Calculated properties

| formula | symmetry | method | remark | result |
|---|---|---|---|---|
| Sr₃CaHg₂Ge₂ | P-4m2 | LDA | - | highest Γ-point phonon frequency of the simulation cell 172.3 cm^-1; mixing enthalpy with respect to Fm-3m Sr₂HgGe and Fm-3m Ca₂HgGe 8.197 meV atom⁻¹ |
| CaAgAuIn | F-43m | HSE06 | doubtful: the cells may differ in a second way, such as a distortion that only some of them made, so their differences needn't come from the stated change | highest Γ-point phonon frequency of the simulation cell 201.4 cm^-1 |